Calculated properties

[rev-vdW-DF2] CPbSiSn (R3m): volumetric mass density = 7.240 g/cm³, mean distance to the closest neighbouring atom = 2.242 angstrom, a-axis length = 3.308 angstrom, cell length c = 53.14 angstrom, mean first-shell distance at the Pb site = 3.170 angstrom